{"compound": "tetragonal ordered Hf₀.₅Zr₀.₅O₂", "space_group": "P-4m2", "system": "+1.2% biaxial strain parallel to (001)", "method": "PET-OMAD-S (machine-learned potential)", "energy difference ΔE with respect to the unstrained lattice [meV per atom]": 5.358, "⟨σ_∥⟩ (tension positive) [GPa]": 6.441}